First-principles data

formula; symmetry; method; result
YZn₂Sn; P4/mmm; r²SCAN; "avg. Bader vol. (Y) 15.8 Å^3; avg. Bader vol. (Zn) 19.4 Å^3; avg. Bader vol. (Sn) 27.3 Å^3"
Ba2Au4In3Ga; P-4m2; r²SCAN; "absorption cross section per unit volume of a small sphere in water from 400 to 700 nm 26 μm²/μm³; absorption cross section per unit volume of a small sphere in water from 700 to 1350 nm 4.7 μm²/μm³"
Sc₂Ag₂Ga₃; Cmcm; r²SCAN; "orbital-resolved DOS at EF for Sc 3d (eV⁻¹ per Sc atom) 1.06; orbital-resolved DOS at EF for Ag 4d (eV⁻¹ per Ag atom) 0.11; orbital-resolved DOS at EF for Ga 4s (eV⁻¹ per Ga atom) 0.028; orbital-resolved DOS at EF for Ga 4p (eV⁻¹ per Ga atom) 0.46"
PdPt9Cu2; P4/mmm; r²SCAN; calculated electronic band gap 0.00 eV
La₂Sc₄Ge₃O₂; I4/mmm; r²SCAN; "absorption cross section per unit volume of a small sphere in water from 400 to 700 nm 14 μm²/μm³; absorption cross section per unit volume of a small sphere in water from 700 to 1350 nm 6.2 μm²/μm³"
CaCu(SeO₃)₂ (calcium copper selenite); C2/c; HSE06; magnitude of the largest Cu magnetic moment within atomic spheres 0.73 Bohr magnetons
MoIr₃Al₂; P4/mmm; r²SCAN; "C11 528 GPa; C12 132 GPa; C13 192 GPa; C33 425 GPa; C44 187 GPa; C66 147 GPa"
CsRb₂AlS₃; C2/m; r2SCAN+rVV10; "principal EFG component Vzz at the Cs site 6.33 ×10²¹ V/m²; quadrupole asymmetry parameter for cesium 0.55; Cs quadrupolar coupling constant CQ (absolute value) 0.525 MHz; highest Cs NQR frequency 0.109 MHz; principal EFG component Vzz at the Al site 1.97 ×10²¹ V/m²; quadrupole asymmetry parameter for aluminum 0.54"
La₃As₅O₁₂; I4̄3m; r²SCAN; "La 5d electron count per atom (filled states) 1.1; occupied La 5d band centre relative to the VBM -3.62 eV; La 4f electron count per atom (filled states) 0.2; occupied La 4f band centre relative to the VBM -2.69 eV; As 4s electron count per atom (filled states) 1.4; occupied As 4s band centre relative to the VBM -7.28 eV"
In₃SeCl₇; P3m1; r2SCAN+rVV10 shifted to the HSE06 gap; "threshold energy for direct absorption of 1 per micrometer 3.77 eV; calculated energy difference ΔE (absorption onset minus band gap) 0.07 eV; threshold energy for direct absorption of 10 per micrometer 4.22 eV; direct contribution to the absorption coefficient at 589 nm 0.00 per μm; maximum theoretical PV efficiency for a 0.5-micrometer-thick absorber (direct absorption only) 0.3 %"
BaFe(PO4)2; C2/m; r2SCAN+U; "C44 31.7 GPa; C55 33.5 GPa; C66 38.4 GPa; C15 -24.0 GPa; C25 -8.8 GPa; C35 -11.1 GPa"
YRuRhSi2; I-4m2; r²SCAN; formation enthalpy -1.11 eV per atom
C₁₃H₁₅NO₄S; P2₁; HSE06; "calculated smallest valence-to-conduction band separation at the same k-point 4.52 eV; calculated Eg^SOC 4.44 eV"
Rb₄BiPu₃Se₈; R3̄m; r2SCAN+rVV10; "depth of the other spin channel's band edge below the valence band maximum 1.12 eV; onset of opposite-spin states above the bottom of the conduction band 0.66 eV"
SrVH₂O; I4/mcm; r2SCAN shifted to the HSE06 gap; "RI (long-wavelength limit) 2.17; ε_inf 4.72; index of refraction n for 589 nm light 2.28; Δn(λ → ∞) 0.069; Δn at 589 nm 0.096; νd 13"
DyRh₂Si₂; I4/mmm; r²SCAN; "Dy 5d electron count per atom (filled states) 2.1; normalized first moment of the occupied Dy 5d projected density of states about EF -3.00 eV; Rh 4d electron count per atom (filled states) 8.4; normalized first moment of the occupied Rh 4d projected density of states about EF -3.48 eV; Si 3p electron count per atom (filled states) 2.8; normalized first moment of the occupied Si 3p projected density of states about EF -4.05 eV"
ScMg₃Co₈; P3m1; r²SCAN; "average Bader charge of Sc 1.49 e; average Bader charge of Mg 1.57 e; average Bader charge of Co -0.78 e"
ScZrPd₂; Fm3̄m; r²SCAN; V/N 18.3 Å³ per atom
RbLiMgSe₂; C2/m; r2SCAN+rVV10; V/N 26.3 Å³ per atom
NaLaRu2O8; P1; r²SCAN; "La 5d electron count per atom (filled states) 1.1; occupied La 5d band centre relative to the VBM -4.15 eV; La 4f electron count per atom (filled states) 0.2; occupied La 4f band centre relative to the VBM -2.94 eV; Ru 4d electron count per atom (filled states) 5.4; occupied Ru 4d band centre relative to the VBM -5.38 eV"
HfZrCu2; P4/mmm; r²SCAN; "first-neighbor distance r(Hf–Cu) 2.74 Å; first-neighbor distance r(Zr–Cu) 2.89 Å"
C17H19NO2S; Cc; r2SCAN+rVV10; V/N 9.2 Å³ per atom
BiMn₃(BO₃)₄; C2; r2SCAN+U; electron effective mass 3.00 m_e
MgTiPdPt; F-43m; r²SCAN; "ωp 4.56 eV; Fermi-surface rms average of vF 4.15 ×10⁵ m/s; figure of merit ρ0λ 10.0 ×10⁻¹⁶ Ω m²"
BaPd₄Bi₁₂; Im3̄; r2SCAN+rVV10; total DOS at the Fermi energy calculated with SOC 0.48 per eV per atom
Rh₇Bi₄S₄; C2/m; r²SCAN; electronic density of states at the Fermi level N(EF) 0.51 per eV per atom
Ba₃MoO₆; P2₁/c; r2SCAN shifted to the HSE06 gap; "refractive index at 51° from [001] at a wavelength of 589 nm 2.19; refractive index n along [010] at λ = 589 nm 2.20; n (λ = 589 nm, E at 16° to a) 2.21"
V8Ni; I4/mmm; r²SCAN; "C11 308 GPa; C12 152 GPa; C13 146 GPa; C33 298 GPa; C44 44.8 GPa; C66 54.6 GPa"
La3Pd3Zn8; Immm; r²SCAN; "real part of the dielectric function at 633 nm -5.4; optical dielectric constant (imaginary part, 633 nm) 17"
Ca₂ScRh₇As₃; I4̄m2; r²SCAN; "avg. Bader vol. (Ca) 12.9 Å^3; avg. Bader vol. (Sc) 9.6 Å^3; avg. Bader vol. (Rh) 19.2 Å^3; avg. Bader vol. (As) 18.3 Å^3"
Ba₂MnIrO₆; Fm3̄m; r2SCAN+U shifted to the HSE06 gap; "direct contribution to the absorption coefficient at 589 nm 2.1 per μm; maximum theoretical PV efficiency for a 0.5-micrometer-thick absorber (direct absorption only) 24.8 %"
La₃FeSiS₇; P6₃; r²SCAN; "principal EFG component Vzz at the Si site -0.81 ×10²¹ V/m²; quadrupole asymmetry parameter for silicon 0.00"